SrAl2Ge2O8 [P-3, No. 147]
functional: SCAN
remark: doubtful
orientationally averaged effective hole mass (harmonic average): 5.860 m_e